We ran MACE-MPA-0 (machine-learned potential) on MgPd2Ga (P63/mmc, No. 194) and found that its lowest optical-branch frequency at the BZ center (negative for an imaginary mode) is 52.31 cm-1.